Simulation summary

La<sub>2</sub>Pd<sub>3</sub>CuGa<sub>4</sub> (space group P-4m2) (-2.4% uniaxial strain parallel to [100]) was studied in DFT (PBEsol), where its DOS near E<sub>F</sub> (about ±0.2 eV) equals 0.629 states/eV per atom and its σ<sub>uniaxial</sub> (tensile > 0) equals -1.852 GPa.

NbNi<sub>5</sub>Pd<sub>3</sub> (space group Imm2) was studied in DFT (PBEsol), where its E<sub>form</sub> equals -0.15 eV/atom.

Cd<sub>3</sub>Hg<sub>2</sub>S<sub>5</sub> (space group Imm2) (+0.75% (001) biaxial strain) was studied in DFT-LDA, where its calculated E<sub>gap</sub> equals 0.28 eV.

Ti2Mo8AlNi (space group P-1) was studied in EAM (force field) (remark: without LO-TO splitting), where its highest-frequency Γ mode without LO–TO splitting equals 310 cm⁻¹.

CoNiAl<sub>12</sub> (space group P-1) (+1.2% uniaxial strain parallel to [001]) was studied in r2SCAN meta-GGA, where its DOS near E<sub>F</sub> (about ±0.4 eV) equals 0.380 states/eV per atom.

Within DFT (PBEsol), B<sub>2</sub>Al<sub>2</sub>P<sub>3</sub>Sb (space group Cm) (remark: doubtful) is found to have a m<sub>e</sub>* of 0.38 m_e.

Within r2SCAN meta-GGA, FePd<sub>7</sub> (space group Fm-3m) is found to have a magnetic moment per atom of 0.75 μ_B/atom.

Ru<sub>3</sub>GaC (space group Pm-3m) was studied in MACE-MPA-0 (machine-learned potential), where its arithmetic mean of the Voigt and Reuss shear moduli equals 97.53 GPa, its modulus of elasticity (Hill average) equals 264.9 GPa, its stiffness matrix element C11 equals 506.9 GPa, its stiffness matrix element C12 equals 212.4 GPa, its stiffness matrix element C44 equals 73.59 GPa and its ν (Hill average) equals 0.358.

Within r2SCAN meta-GGA, Ta<sub>2</sub>WGe<sub>2</sub> (space group P4/mbm) ((001) plane strained biaxially by +3%, remaining dimensions unchanged) (remark: doubtful) is found to have a strain energy of 42.65 meV per atom.

Within HSE06 hybrid DFT, MnAl<sub>6</sub> (space group Cmcm) (-0.75% uniaxial strain parallel to [001]) is found to have a calculated E<sub>gap</sub> of 0.00 eV. Measurements on unstrained MnAl6 (Cmcm) find a band gap of 0 eV (metallic, no gap).

Ba2CaCu2Tl2O8 (space group I4/mmm) was studied in SG4, where its DOS near E<sub>F</sub> (about ±0.4 eV) equals 0.150 states/eV per atom.

LaPtGaSi (space group Cmcm) was studied in optB88-vdW, where its volume equals 21.0 A^3/atom.

Ba<sub>3</sub>ScAl<sub>2</sub>O<sub>9</sub> (space group P-3m1) (lattice parameters set to Ba<sub>3</sub>ScFe<sub>2</sub>O<sub>9</sub> values) was studied in DFT (PBEsol), where its DOS near E<sub>F</sub> (about ±0.4 eV) equals 0.830 states/eV per atom.

Ge<sub>4</sub>SeTe<sub>3</sub> (space group Pm) was studied in DFT-LDA, where its calculated direct band gap equals 0.261 eV.

D022 VAl3 (space group I4/mmm) (+2.4% shear strain between [100] and [001]) was studied in optB88-vdW, where its DOS near E<sub>F</sub> (about ±0.2 eV) equals 0.241 states/eV per atom and its mean carrier speed at the Fermi energy equals 1.956 10⁵ m/s.

Within MGGAC, C<sub>2</sub>H<sub>8</sub>N<sub>6</sub>NiS<sub>2</sub> (space group P2<sub>1</sub>/c) (at 1 GPa) is found to have a m<sub>e</sub>* of 3.02 m_e.